Q: What does DFT-r2SCAN give for Y6RhAl2 (P-62m, hexagonal)?
A: The ħω_p is 2.52 eV, the √⟨v_F²⟩ is 2.62 ×10⁵ m/s, the product of resistivity and mean free path is 23.8 ×10⁻¹⁶ Ω m², the lowest free-carrier plasma energy is 1.53 eV, the maximum Drude plasma frequency is 3.78 eV and the figure of merit ρλ along the optimal transport axis is 12.0 ×10⁻¹⁶ Ω m².

Task: estimate the DFT-r2SCAN result for Mn5Ru (C2/m, monoclinic).
Answer: ħω_p 3.32 eV, √⟨v_F²⟩ 3.10 ×10⁵ m/s, product of resistivity and mean free path 14.6 ×10⁻¹⁶ Ω m², lowest free-carrier plasma energy 2.74 eV, maximum Drude plasma frequency 3.90 eV and figure of merit ρλ along the optimal transport axis 11.0 ×10⁻¹⁶ Ω m²

Q: What does DFT-r2SCAN give for Sr3Pd3In8 (C2/m, monoclinic)?
A: The ħω_p is 3.44 eV, the √⟨v_F²⟩ is 5.29 ×10⁵ m/s, the product of resistivity and mean free path is 23.6 ×10⁻¹⁶ Ω m², the lowest free-carrier plasma energy is 2.55 eV, the maximum Drude plasma frequency is 4.23 eV and the figure of merit ρλ along the optimal transport axis is 16.3 ×10⁻¹⁶ Ω m².

Task: estimate the DFT-r2SCAN result for Mg17Zn11Si (Cm).
Answer: ħω_p 3.67 eV, √⟨v_F²⟩ 5.25 ×10⁵ m/s, product of resistivity and mean free path 20.9 ×10⁻¹⁶ Ω m², lowest free-carrier plasma energy 3.53 eV, maximum Drude plasma frequency 3.78 eV and figure of merit ρλ along the optimal transport axis 19.6 ×10⁻¹⁶ Ω m²

Q: What does DFT-r2SCAN give for HfFe4B2 (P4_2/mnm, tetragonal)?
A: The ħω_p is 3.74 eV, the √⟨v_F²⟩ is 3.49 ×10⁵ m/s, the product of resistivity and mean free path is 13.5 ×10⁻¹⁶ Ω m², the lowest free-carrier plasma energy is 3.64 eV, the maximum Drude plasma frequency is 3.93 eV and the figure of merit ρλ along the optimal transport axis is 13.3 ×10⁻¹⁶ Ω m².

Task: estimate the DFT-r2SCAN result for La3RuIn (P63/mmc).
Answer: ħω_p 2.02 eV, √⟨v_F²⟩ 3.10 ×10⁵ m/s, product of resistivity and mean free path 42.6 ×10⁻¹⁶ Ω m², lowest free-carrier plasma energy 1.95 eV, maximum Drude plasma frequency 2.15 eV and figure of merit ρλ along the optimal transport axis 38.8 ×10⁻¹⁶ Ω m²

Q: What does DFT-r2SCAN give for V3Pd5 (Cmmm, orthorhombic)?
A: The ħω_p is 2.63 eV, the √⟨v_F²⟩ is 1.94 ×10⁵ m/s, the product of resistivity and mean free path is 15.4 ×10⁻¹⁶ Ω m², the lowest free-carrier plasma energy is 2.32 eV, the maximum Drude plasma frequency is 2.99 eV and the figure of merit ρλ along the optimal transport axis is 13.2 ×10⁻¹⁶ Ω m².

Task: estimate the DFT-r2SCAN result for Sr2AgAu3Zn4 (P-4m2).
Answer: ħω_p 5.15 eV, √⟨v_F²⟩ 7.18 ×10⁵ m/s, product of resistivity and mean free path 14.1 ×10⁻¹⁶ Ω m², lowest free-carrier plasma energy 4.19 eV, maximum Drude plasma frequency 5.57 eV and figure of merit ρλ along the optimal transport axis 11.7 ×10⁻¹⁶ Ω m²